At the r2SCAN with semicore states level, an O atom (bonded to 3 In and 1 Zn at 2.03 to 2.32 Å) in amorphous In-Ga-Zn oxide (In:Ga:Zn = 3:1:1) (defect-free, quenched sample 1) (remark: such values missed their lab check; a learned potential made the glass) shows an oxygen-17 quadrupolar coupling C_Q of -2.31 MHz.

At the r2SCAN+rVV10 level, the reaction Y-O + H2O → Y-OH + H-O of one molecule with one Y-O bond in a-Y2Si2O7 (at one 2.32 Å bond picked for a low transition state, with the attacked Y bonded to 8 O, and the leaving O to 1 Si and 2 Y at angles of 100° and 163° to the bond, with the molecule beside it, before it reacts) (remark: a learned potential made the glass; other bonds change too) shows a Bader charge on Y at the site of attack of 2.33 e, an atoms-in-molecules (AIM) net charge of the leaving oxygen of -1.56 e, a Bader charge on the O atom of the molecule of -1.36 e and a Bader effective charge of the H atom that undergoes transfer of 0.67 e.

At the RPBE ΔSCF on r2SCAN+rVV10 geometries level, an Al atom (in C2H6Al; bonded to 2 C, and to 3 Mo of the surface) of the adsorbed product of the step AlMe3 → AlMe2* + Me* on pristine Mo(110) (coverage 0.89 per nm²) (remark: not checked against measurements; the product may have lower forms) shows a core-level Al 2p3/2 binding-energy shift (relative to Al bonded to 3 C in gaseous AlMe3, after adding the adsorbate-free surface's work function) of -2.57 eV.

At the PBEsol ΔSCF on r2SCAN+rVV10 geometries level, a P atom (bonded to 3 O and C) of intact adsorbed BuPO3H2 on dehydrated amorphous SiO2 with strained, exposed Si sites and 1.4 free OH/nm² (coverage 0.69 per nm²) (remark: not checked against measurements; one small patch, and a learned potential made the glass; the surface is metastable, as it has a lower form; at best metastable, as a reacted form is lower) shows a core-level P 2p3/2 binding-energy shift (relative to P bonded to 3 O and C in gaseous BuPO3H2) of 1.26 eV.

According to PBE0-D3(BJ)//ωB97X-D3(BJ), gaseous BFCl2 (name: dichlorofluoroborane) has a VIE of 11.85 eV and a first adiabatic ionization energy of 11.54 eV.

According to r2SCAN, Sb substituting for Ga in IGZO in P2/m (with its cations ordered, net spin 0 μB at charge +2 and 1 μB at charge +1) (remark: one charge is never the lowest (negative U); such energies were too low in their lab check) has an E_opt (vertical), electron photoionization to the conduction band from charge +1 of 1.27 eV and a photon energy of vertical emission on hole capture at charge +1, if radiative of 0.52 eV.

According to one-shot HSE06 on r2SCAN+rVV10 orbitals and geometries, a vacuum-separated HfO2 (110) slab containing 3 cation planes and constructed from the nonpolar orthorhombic structure (space group Pbcn) (indexed on a 4.9 × 5.7 × 5.2 Å cell, bare) (remark: not checked against measurements) has a surface energy (mean of both faces) of 1.46 J m-2, an E − E(bulk monoclinic P21/c) of 660.5 meV per cation and a parent bulk phase energy with the monoclinic (P21/c) bulk set to zero of 65.4 meV per cation.

At the r2SCAN+rVV10 level, Cr(CO)6 adsorbed on amorphous Al2O3 with 7.2 OH per nm² (coverage 0.90 per nm², intact) (remark: not checked against measurements; one small patch, and a learned potential made the glass; the surface is metastable, as it has a lower form; a bond of the surface opens) shows an adsorption energy (negative if bound) of -0.81 eV.

According to scalar-relativistic Hartree-Fock, a free pair of neutral silicon and bismuth atoms (lowest electronic state found, relative to the separate atoms) (remark: not checked against measurements) has an interaction energy ΔE_int at 0.25 Å of 10812.8 eV, an interaction energy ΔE_int at 0.3 Å of 6962.9 eV, an interaction energy ΔE_int at 0.35 Å of 4718.1 eV, an interaction energy ΔE_int at 0.4 Å of 3304.9 eV, an interaction energy ΔE_int at 0.45 Å of 2364.9 eV and an interaction energy ΔE_int at 0.5 Å of 1728.8 eV.

According to optB88-vdW//rev-vdW-DF2, the reaction Ti(N(CH3)2)2(NH2)Cl2* → Ti(N(CH3)2)2(NH)Cl2* + H* on N/Ti-terminated TiN(100) (remark: the same calculation in rev-vdW-DF2 missed its lab check) has an activation energy (Ea) relative to the adsorbed reactant state of 1.22 eV.

According to r2SCAN with HSE06 band edges, K substituting for Si in sinoite (disilicon dinitride oxide) (in the growth that favours it most, with chemical potentials relative to the elements of -1.05 eV for K and -1.6 eV for Si) (remark: not converged with the cell's size; not checked against measurements) has a formation energy at the VBM for charge state +2 of 7.55 eV, a formation energy at the VBM for charge state +1 of 8.64 eV, a formation energy at the VBM for charge state 0 of 10.45 eV, a formation energy at the VBM for charge state -1 of 11.77 eV, a formation energy at the VBM for charge state -2 of 14.51 eV and a defect formation energy at mid-gap of 7.90 eV.

According to PBEsol, [1-210](50-52) STGB of hcp Ru (remark: not checked against measurements) has a work of separation of 5.31 J m-2.

At the r2SCAN-D4/SMD//B3LYP-D4 level, the H3PO4-induced splitting of the Si–N bond in a water-solvated silicon nitride cluster (SiF3-N(SiH3)2) (3 further explicit waters, etchant at 1 mol/L, associative path) (remark: this method missed its lab check) shows a ΔG of the reactant complex vs. separated reactants (25 °C) of 24.6 kJ/mol, a ΔG‡(TS1) vs. separated reactants (Si–O formation, 25 °C) of 26.2 kJ/mol, a relative Gibbs energy of intermediate 1 (adduct, 25 °C, separated reactants = 0) of 7.7 kJ/mol, a ΔG(separated reactants → TS2) at 25 °C (H transfer) of 32.6 kJ/mol, a Gibbs free energy of the second intermediate (adduct) relative to the separated reactants at 25 °C of 12.4 kJ/mol and a Gibbs free energy of TS3 (Si-N bond cleavage) relative to the separated reactants at 25 °C of 23.3 kJ/mol.

According to scalar-relativistic r2SCAN, an isolated pair of neutral Ru and Ir atoms (lowest electronic state found, classical scattering by the repulsive part of the potential, Ru striking Ir at rest, by laboratory energy) (remark: not checked against measurements) has a nuclear stopping cross-section Sn(E) at E = 153 eV of 332 eV Å², a nuclear stopping cross-section Sn(E) at E = 458 eV of 686 eV Å², a nuclear stopping cross-section Sn(E) at E = 1526 eV of 1380 eV Å² and a nuclear stopping cross-section Sn(E) at E = 4577 eV of 2340 eV Å².

At the r2SCAN+rVV10//rev-vdW-DF2 level, AlCpI adsorbed on Al-terminated θ-CuAl2(001) (remark: the same calculation in rev-vdW-DF2 missed its lab check) shows a formation energy ΔEf with respect to solid aluminum and gaseous CH4, HI and H2 of 4.34 eV.

At the r2SCAN+rVV10 level, the H2O/β-Si3N4(0001) adsorption system with site densities of 6.0 per nm² for OH and 6.0 per nm² for NH (coverage 0.67 per nm², intact) (remark: the surface is metastable, as it has a lower form) shows a substrate deformation energy E_def,sub of 0.32 eV, an adsorbate distortion energy of 0.02 eV, an adsorbate-slab interaction energy, excluding deformation energies of -0.97 eV, an E_ads,nl (nonlocal dispersion part of the adsorption energy) of -0.09 eV, an adsorption ΔZPE of 0.11 eV and a highest harmonic wavenumber of the adsorbate of 3849 cm⁻¹.

According to r2SCAN, O_i defect in amorphous In-Ga oxide, cation ratio In:Ga = 1:5 (at a site where it rests at charge 0 as a peroxide ion, with O bonded to Ga at 1.97 Å, Ga at 2.01 Å, and O bonded to Ga at 1.92 Å, Ga at 2.02 Å) (remark: a learned potential made the glass; not checked against measurements, and a related check on crystals missed; the RPA puts such levels lower in energy; one site in one model) has a charge-state transition level (−2/0) under the CBM of 1.07 eV.

At the r2SCAN on r2SCAN+rVV10 geometries level, N in place of O at the 180° domain wall on (010) in polar orthorhombic (Pca21) Hf0.5Zr0.5O2 (with the tetragonal pattern reversed and the polar layers in register, which is locally Pbca, cations ordered in planes that alternate along c, charge -1, defect at (0.25, 0.75, 0.25) of the non-polar parent's cell, 3-fold O site, one defect per 53 Å² of wall, wall moving with oxygen crossing the cation plane) (remark: not checked against measurements; uncorrected for its images' field, which can attract the wall) shows a ΔE‡ of the domain-wall step through the defect, easier direction of 0.780 eV, an Ea for the wall step through the defect, harder direction of 0.835 eV, an overall energy barrier for the domain wall to pass the defect, easier direction of 0.824 eV and a highest overall energy barrier for domain-wall motion past the defect in the harder direction of 0.859 eV.

According to transition-state theory on r2SCAN+rVV10, the reaction Zn(CH3)2(g) + H* → ZnCH3* + CH4(g) (exchange with a surface group; the molecule's C atom bonds to the surface group's H atom, and the rest of the molecule stays on the surface) at a surface P atom on InP(001)-(2×2), H-covered (one H on each dimer, 1.39 nm² cell) (remark: not checked against measurements) has a log10(rate/s⁻¹) per free site from the gas at 1 Torr, 400 °C of -1.4, a log10(rate/s⁻¹) per free site from the gas at 1 Torr, 550 °C of -0.7, a log10(rate/s⁻¹) per free site from the gas at 1 Torr, 700 °C of -0.2, a lg(k/s⁻¹), adsorbed state → TS, at 400 °C of 4.9, a lg(k/s⁻¹), adsorbed state → TS, at 550 °C of 6.3 and a lg(k/s⁻¹), adsorbed state → TS, at 700 °C of 7.2.

According to CCSD(T)//ωB97X-D3(BJ), dissociative electron attachment to gas-phase MoSF yielding S⁻ and MoF (remark: not checked against measurements; some of this molecule's thresholds have a large triples correction) has a minimum energy thermochemically required for the reaction at 0 K of 2.64 eV.

According to detailed balance with unit sticking on r2SCAN+rVV10//rev-vdW-DF2, SiCl3OCH(CH3)2/C54-TiSi2(131) (Si/Ti-terminated, axis convention a < b < c) (remark: the same calculation in rev-vdW-DF2 missed its lab check on binding energies) has a log10 of the thermal desorption rate constant k_des in s⁻¹ at 200 °C of 5.1, a log10 of the thermal desorption rate constant k_des in s⁻¹ at 300 °C of 7.3 and a log10 of the thermal desorption rate constant k_des in s⁻¹ at 400 °C of 8.8.

At the PBEsol level, Pca2₁ ZrO2 with 3.12% Sr on cation sites, compensated by vacancies on 1.56% of O sites ((111) film at -3% biaxial strain, one quasi-random Zr31SrO63 cell, single domain, axis 1 the long one and 3 along the polarization as counted from fluorite) (remark: not checked against measurements) shows an e33 of -2.90 C m⁻², an e31 of -1.09 C m⁻², an e32 of -2.57 C m⁻², an e15 of -0.12 C m⁻² and an e24 of 0.78 C m⁻².

According to ωB97M-V without VV10//ωB97X-D3(BJ), gaseous GeEt3 (name: triethylgermanium) (remark: not checked against measurements) has an orientationally averaged static electronic polarizability of 16.7 Å³.

At the HISS + transition-state theory with r2SCAN prefactors level, an O vacancy holding two H in amorphous In-Ga-Zn oxide (In:Ga:Zn = 2:3:1) (mean over sites) (remark: a learned potential made the glass; not checked against measurements) shows a log₁₀(k/s⁻¹), 2 M–H → M–H + hydroxyl via the lowest barrier, charge state 0, 100 °C of -8.0, a log₁₀(k/s⁻¹), 2 M–H → M–H + hydroxyl via the lowest barrier, charge state 0, 250 °C of -2.0 and a log₁₀(k/s⁻¹), 2 M–H → M–H + hydroxyl via the lowest barrier, charge state 0, 400 °C of 1.5.

According to ωB97M-V/C-PCM//B3LYP-D4, the acetic acid attack in water that cleaves the Si–O bond of a Si(OSiH3)(OH)2-OSiH3 cluster used to model SiO2 (3 further explicit waters, etchant at 1 mol/L, associative path) (remark: this method missed its lab check) has a largest free energy barrier at 25 °C measured from the reactants or any preceding minimum of 86.9 kJ/mol and a base-10 logarithm of the per-bond Eyring rate in s⁻¹ at 25 °C and an etchant concentration of 1 mol L⁻¹ of -2.4.

According to r2SCAN with HSE06 band edges, interstitial B in hexagonal La2O3 in P-3m1 (in the growth that favours it most, with chemical potentials relative to the elements of -0.4 eV for B) (remark: a lower state may be missing; not checked against measurements) has a defect formation energy at mid-gap of -0.18 eV.

At the rev-vdW-DF2 level, IrH(CO)3/IrAl(110) with mixed Al/Ir termination (remark: some starts fell apart, so it may be short-lived) shows a q_ads (Bader) of -0.98 e, a work-function difference between the surface with and without the adsorbate, one adsorbate per 1.02 nm² of 0.39 eV and a highest harmonic vibrational frequency of the adsorbate of 2026 cm⁻¹.

At the rev-vdW-DF2//r2SCAN+rVV10 level, the reaction MoF6 → MoF5* + F* on amorphous RuO2 film on Ru(0001) bearing 3.8 OH/nm² (model of the native oxide on Ru) (1.57 nm² cell) (remark: r2SCAN+rVV10 missed its lab check on barriers; a lower path may exist; a structure isn't fully relaxed; its electronic state is in doubt; one patch of a glass that a learned potential made; the saddle may be that of another motion) shows an ETS relative to the separated reactants of -0.48 eV.

At the r2SCAN+rVV10 level, NH2 on unpassivated, bare Al(111) (coverage 0.91 per nm², intact) (remark: some Bader basins are ill defined) shows an adsorbate net charge from Bader analysis of -0.93 e.

At the r2SCAN level, interstitial Na in cubic Y2O3 in Ia-3 (in the lowest form on its migration path) (remark: a rival form or path lies close; not checked against measurements) shows a minimum principal component of the elastic dipole tensor, charge state +1, Fermi level at the valence band maximum (positive for expansion) of 6.1 eV, a median eigenvalue of Pij for q = +1 and EF = Ev (positive = lattice expansion) of 6.1 eV and a highest elastic dipole principal value for the defect with charge +1, Fermi level at the top of the valence band (expansion positive) of 6.4 eV.

According to r2SCAN, an O atom (bonded to 3 In and 1 Zn; 3.01 Å from the defect) at an O vacancy (charge 0; the missing O was bonded to 2 In and 1 Ga; nearest metals Ga at 1.4 Å, In at 1.8 Å, In at 2.3 Å, Zn at 2.7 Å and Zn at 3.4 Å) in a-In–Ga–Zn–O with cation ratio In:Ga:Zn = 4:2:3 (remark: such values missed their lab check; a learned potential made the glass) has an oxygen-17 quadrupolar coupling C_Q of -2.27 MHz and an asymmetry parameter η of the electric field gradient tensor of 0.63.

At the PBEsol level, Zr-substituted rutile TiO2 (2 Zr_Ti per 8-f.u. cell) (one quasi-random cell, stress-free, space group P1, the ideal rutile cell's axes a ≤ b) (remark: the same calculation in r2SCAN+rVV10 missed its lab check; the cell is polar, so this may be a frozen ferroelectric's response; undoped rutile TiO2 comes out much too soft) shows an a-axis soft-mode frequency of 59 cm⁻¹, a soft-mode frequency along the b axis of 48 cm⁻¹, a soft-mode frequency along the c axis of 165 cm⁻¹, a proportion of the ionic dielectric response along a arising from the soft phonon of 0.21, a b-axis soft-mode contribution normalized to the b-axis ionic dielectric constant of 0.37 and a relative weight of the soft mode in the phonon part of the permittivity (E ∥ c) of 0.21.